Simulation summary

When a Si dangling bond (backed by three O) with added OH near the interface of SiO2 on Si(110) (4.3 Å into the a-SiO$_2$ from interface 2) is calculated with r²SCAN (remark: one site in one model; the site was built around H, so may be tight; a lower structure may be missing; not checked against measurements), the passivation reaction energy (negative if exothermic) exchanging atoms with O2 molecules and H2 molecules (Fermi level at mid-gap of Si) is -5.41 eV and the passivation energy with H$_2$O, releasing 1/2 H$_2$ (negative if exothermic, Fermi level at Si midgap) is -2.92 eV.